Calculated properties

Within PBE, KSbF6 (space group Fm-3m) is found to have a volume per atom of 24.4 A^3/atom.
K4Ni3O7 (space group C2) was studied in r2SCAN+U, where its largest atomic magnetic moment equals 0.81 μB, its μ_0M equals 0.00 T and its lowest energy among non-FM spin configurations, referenced to FM equals -7.5 meV per magnetic atom.